First-principles data

When AlHf2Pt2Sb [I-42d, no. 122] is calculated with r2SCAN+D3(BJ), the formation energy from the elements is -1.10 eV atom⁻¹.

We ran r2SCAN+D3(BJ) on BaHN [Pnma, no. 62] and found that its formation energy from the elements is -0.78 eV atom⁻¹. When BaHN (Fm-3m) is measured, the formation enthalpy is -225 kJ/mol (298 K).

When Nb2IrCo3 [R-3m] is calculated with r2SCAN+rVV10, the formation energy from the elements is -0.13 eV atom⁻¹.

When Mo2Ru3Cu2Rh [Amm2] is calculated with r2SCAN+SOC, the formation energy from the elements is 0.04 eV atom⁻¹.

We ran rVV10 on F3PS [Pmn2_1, no. 31] and found that its formation energy from the elements is -1.97 eV atom⁻¹.

When AuCuIn2Te4 [I-42m, no. 121] is calculated with HSE06, the formation energy from the elements is -0.38 eV atom⁻¹.

We ran HSE06 on GeLaMoO8Y [I-4, no. 82] and found that its formation energy from the elements is -2.71 eV atom⁻¹.

When ordered Sn0.125Si0.375Ge0.5 [P3m1, no. 156] is calculated with BEEF-vdW, the formation energy from the elements is 0.10 eV atom⁻¹.

When RuW3 [Immm, no. 71] is calculated with SevenNet-l3i5 (machine-learned potential), the formation energy from the elements is 0.12 eV atom⁻¹.

When AsGa2In4Sb5 [P3m1, no. 156] is calculated with PET-OMat-S (machine-learned potential), the formation energy from the elements is -0.13 eV atom⁻¹.

We ran r²SCAN on ordered Ba0.5Sr0.5Cu2 [P6/mmm, no. 191] and found that its formation energy from the elements is -0.01 eV atom⁻¹.

When NbO2Sc6Ta [Fm-3m, no. 225] is calculated with MS-PBEl, the formation energy from the elements is -1.00 eV atom⁻¹.

When CaO [Pm-3m, no. 221] is calculated with MACE-MPA-0+D3(BJ) (machine-learned potential), the formation energy from the elements is -2.83 eV atom⁻¹. As measured, CaO (cubic, Fm-3m) has a formation enthalpy of -635.1 kJ/mol, or -3.291 eV/atom (298 K).

We ran MACE-MPA-0 (machine-learned potential) on CoMnNi3 [Cm, no. 8] and found that its formation energy from the elements is -0.02 eV atom⁻¹.

When AlMoSb [I4mm, no. 107] is calculated with r²SCAN, the formation energy from the elements is -0.15 eV atom⁻¹.

We ran HSE06+D3(BJ) on AuAlS2 [Pccm] (remark: doubtful: it includes the strain energy of another functional's geometry) and found that its formation energy from the elements is -0.80 eV atom⁻¹.

We ran r²SCAN on AuRh2Zr [P4/mmm, no. 123] and found that its formation energy from the elements is -0.73 eV atom⁻¹.

We ran RPA@PBEsol on CuTa2W [Fm-3m, no. 225] (remark: doubtful: it includes the strain energy of another functional's geometry) and found that its formation energy from the elements is 0.11 eV atom⁻¹.

We ran TM on CdPbSe4Sn2 [Pmmm, no. 47] (remark: doubtful: it includes the strain energy of another functional's geometry) and found that its formation energy from the elements is -0.48 eV atom⁻¹.

We ran r²SCAN on Ca4MgS5 [Immm, no. 71] and found that its formation energy from the elements is -2.30 eV atom⁻¹.

We ran r2SCAN+rVV10 on F2Fe2OS2Sr2 [I4/mmm, no. 139] and found that its formation energy from the elements is -2.43 eV atom⁻¹.

We ran revTPSS on BaSn2Te3 [P-3m1, no. 164] and found that its formation energy from the elements is -0.80 eV atom⁻¹.

When ordered Mo0.4W0.6C [Amm2, no. 38] is calculated with GGA-PBEsol, the formation energy from the elements is -0.24 eV atom⁻¹.

We ran HSE06 on Sn2SiGe3 [P3m1] and found that its formation energy from the elements is 0.10 eV atom⁻¹.

We ran WC on Al4As3Bi2In [Imm2, no. 44] (remark: doubtful: it includes the strain energy of another functional's geometry) and found that its formation energy from the elements is -0.16 eV atom⁻¹.

When Cu3PS4 [P-43m, no. 215] is calculated with LDA+SOC (remark: doubtful: it includes the strain energy of another functional's geometry), the formation energy from the elements is -0.36 eV atom⁻¹.

When ordered Zr3Sn0.5Si0.5 [Pm-3, no. 200] is calculated with MS-B86bl, the formation energy from the elements is -0.37 eV atom⁻¹.

When CsKNa2Se2 [P4mm, no. 99] is calculated with PET-OMAD-S+D3(BJ) (machine-learned potential), the formation energy from the elements is -1.15 eV atom⁻¹.

When LaTiSi3 [P63/mmc] is calculated with LDA, the formation energy from the elements is -0.75 eV atom⁻¹.

When Zr2PtS4Se2 [P3m1] is calculated with MACE-MPA-0+D3(BJ) (machine-learned potential), the formation energy from the elements is -1.17 eV atom⁻¹.

When S2SeSr3 [P-3m1, no. 164] is calculated with PET-MAD-S 1.6 (machine-learned potential), the formation energy from the elements is -2.47 eV atom⁻¹.

When InOY2 [R-3m, no. 166] is calculated with HSE06 (remark: doubtful: it includes the strain energy of another functional's geometry), the formation energy from the elements is -1.69 eV atom⁻¹.